DFT results

A two-dimensional crystal of Bi<sub>2</sub>STe<sub>2</sub> (uniaxial strain of +1.2% parallel to the shortest primitive vector) was studied in DFT-PBE, where its directionally averaged hole effective mass (harmonic mean) equals 0.328 m_0, its energy difference ΔE with respect to the unstrained lattice equals 0.712 meV atom⁻¹ and its uniaxial stress as force per unit width (positive for tension) equals 0.698 N/m.

Within DFT-PBEsol, CdZnO2 (space group P3m1) (-1% biaxial strain in the (0001) plane) is found to have a lowest q = 0 optical phonon frequency ν<sub>opt</sub> (minus sign if imaginary) of 58.58 cm^-1.